Rb2Zn2OS2 (C2/m), neutral Rb vacancy, 28-site supercell, all Δμ = 0 relative to the elemental phases
functional: r2SCAN
formation energy: 3.6 eV

Sn4S3Se4Te (Pm), neutral Sn on the S site (site 3 of 3), 24-site supercell, all Δμ = 0 relative to the elemental phases
functional: rVV10
formation energy: 0.8 eV

Mg3CdZn3O7 (Cm), neutral O vacancy (site 4 of 7), 28-atom cell, from the pure elements
functional: HSE06
remark: doubtful: it includes the strain energy of another functional's geometry
formation energy: 3.2 eV

ScHfIrCo (F-43m), neutral Ir on the Hf site, 32-site supercell, all Δμ = 0 relative to the elemental phases
functional: MACE-MPA-0 (machine-learned potential)
formation energy: 1.8 eV

TaSn2S4Se2 (P-3m1), neutral Ta vacancy, 36-site supercell, all Δμ = 0 relative to the elemental phases
functional: r2SCAN+D3(BJ)-ATM+SOC
remark: doubtful: it includes the strain energy of another functional's geometry
formation energy: 3.5 eV

Zr2TiMo3N6 (P312), neutral Zr on the Mo site (site 3 of 3), 36-site supercell, all Δμ = 0 relative to the elemental phases
functional: HSE06
remark: doubtful: it includes the strain energy of another functional's geometry
formation energy: -1.2 eV

Mg8AuAl2 (Immm), neutral Au vacancy, 44-site supercell, all Δμ = 0 relative to the elemental phases
functional: PBEsol
formation energy: 1.9 eV

SrMg2In6 (Immm), neutral Sr vacancy, 36-atom cell, from the pure elements
functional: PET-OMAD-S (machine-learned potential)
formation energy: 2.2 eV

CdHgZn3Te5 (Cm), neutral Hg interstitial, 30-atom cell, from the pure elements
functional: PET-MAD-S 1.6 (machine-learned potential)
formation energy: 1.7 eV

Sr2GaAl7 (P-4m2), neutral Al on the Ga site, 40-site supercell, all Δμ = 0 relative to the elemental phases
functional: r2SCAN+SOC
formation energy: 0.2 eV

MnCo6P4 (P-6m2), neutral Co vacancy (11-fold site), 33-site supercell, all Δμ = 0 relative to the elemental phases
functional: r2SCAN+rVV10
remark: doubtful: it includes the strain energy of another functional's geometry
formation energy: 1.1 eV

Mg3Au2Zn (P4/mmm), neutral Mg vacancy (next to 4 Au, 6 Mg and 4 Zn), 24-site supercell, all Δμ = 0 relative to the elemental phases
functional: BEEF-vdW
remark: doubtful
formation energy: 1.1 eV

Zr3TiMo2N6 (P-1), neutral N vacancy (next to 1 Mo, 2 Ti and 3 Zr), 36-atom cell, from the pure elements
functional: MS-B86bl
remark: doubtful: it includes the strain energy of another functional's geometry
formation energy: 3.1 eV

Ti6CuGa2 (P-62m), neutral Ga vacancy, 27-site supercell, all Δμ = 0 relative to the elemental phases
functional: PBEsol
formation energy: 2.8 eV

Pt2Pd4GeSi2 (P1), neutral Pd on the Pt site (3-fold site), 27-site supercell, all Δμ = 0 relative to the elemental phases
functional: LDA
remark: doubtful: it includes the strain energy of another functional's geometry
formation energy: -0.2 eV

La2Ir4GaSi3 (P-4m2), neutral Ir vacancy (site 2 of 3), 30-site supercell, all Δμ = 0 relative to the elemental phases
functional: r2SCAN+SOC
remark: doubtful: it includes the strain energy of another functional's geometry
formation energy: 2.5 eV

NbTi5C6 (P-3m1), neutral C vacancy (site 1 of 3), 48-site supercell, all Δμ = 0 relative to the elemental phases
functional: r2SCAN
formation energy: 1.3 eV

Sn3Si4C3 (Cm), neutral C-on-Si antisite (next to 4 Si), 30-atom cell, from the pure elements
functional: N12
remark: doubtful: it includes the strain energy of another functional's geometry
formation energy: 0.8 eV

Sc6CoTe2 (P-62m), neutral Te on the Sc site (13-fold site), 27-site supercell, all Δμ = 0 relative to the elemental phases
functional: r2SCAN
formation energy: -0.3 eV

UWB4 (Cmmm), neutral W vacancy, 24-site supercell, all Δμ = 0 relative to the elemental phases
functional: PBEsol
formation energy: 2.4 eV

Fe2B2O5 (iron pyroborate) (P-1), neutral O vacancy (site 5 of 5), 36-site supercell, all Δμ = 0 relative to the elemental phases
functional: SOGGA11
remark: doubtful: it includes the strain energy of another functional's geometry
formation energy: 4.6 eV

NbPdGe (P-62m), neutral Nb on the Ge site (next to 3 Nb and 6 Pd), 27-site supercell, all Δμ = 0 relative to the elemental phases
functional: LDA
remark: doubtful: it includes the strain energy of another functional's geometry
formation energy: 2.2 eV

Ca3Au4Zn7 (P-1), neutral Au vacancy (5-fold site), 28-site supercell, all Δμ = 0 relative to the elemental phases
functional: HSE06
remark: doubtful: it includes the strain energy of another functional's geometry
formation energy: 1.8 eV

Cd3Hg3S4Se2 (P3m1), neutral Cd vacancy (next to 3 S and 1 Se), 36-site supercell, all Δμ = 0 relative to the elemental phases
functional: LDA
remark: doubtful: it includes the strain energy of another functional's geometry
formation energy: 4.1 eV

V3GaN (Cmcm), neutral Ga on the vanadium site (site 2 of 2), 30-site supercell, all Δμ = 0 relative to the elemental phases
functional: PET-OMat-S (machine-learned potential)
formation energy: 2.2 eV

Zr5TiZn4 (P4/mmm), neutral Ti vacancy, 40-site supercell, all Δμ = 0 relative to the elemental phases
functional: r2SCAN+SOC
remark: doubtful: it includes the strain energy of another functional's geometry
formation energy: 2.0 eV

Zr2Rh2In (P4/mbm), neutral interstitial In, 30-site supercell, all Δμ = 0 relative to the elemental phases
functional: PET-OMAD-S (machine-learned potential)
formation energy: 2.5 eV

RuCo2Ni3Al6 (I4mm), neutral Co on the Ni site (site 3 of 3), 24-site supercell, all Δμ = 0 relative to the elemental phases
functional: GAM
remark: doubtful: it includes the strain energy of another functional's geometry
formation energy: 0.3 eV

La2Rh4ZnGa3 (P-4m2), neutral Ga vacancy (5-fold site), 30-site supercell, all Δμ = 0 relative to the elemental phases
functional: PBEsol
formation energy: 2.3 eV

Mn6Co5Pt (Immm), neutral Co vacancy (site 1 of 3), 24-site supercell, all Δμ = 0 relative to the elemental phases
functional: PET-OMat-S (machine-learned potential)
formation energy: 1.5 eV

La2PdZn (P2_1/m), neutral La vacancy (next to 3 Pd and 4 Zn), 32-site supercell, all Δμ = 0 relative to the elemental phases
functional: HSE06
remark: doubtful: it includes the strain energy of another functional's geometry
formation energy: 2.2 eV

MgMnCo3O8 (C2), neutral interstitial Mn, 26-site supercell, all Δμ = 0 relative to the elemental phases
functional: N12
remark: doubtful: it includes the strain energy of another functional's geometry
formation energy: -1.4 eV